DFT results

| Compound | Space group | Case | Method | Spin-up minus spin-down p occupation in the atom's PAW sphere [electrons] |
|---|---|---|---|---|
| wurtzite gallium nitride | P63mc, no. 186 | pair made of substitutional Al on the Ga site and substitutional Mn on the Ga site (Al_Ga–Mn_Ga), charge 0, spin 2, about Cs symmetry, nucleus: N with 1 Al at 1.87 Å, 2 Ga at 1.94 Å and 1 Mn at 2.02 Å, 2.02 Å from the atom with the most spin | hybrid DFT (HSE06) | 0.023 |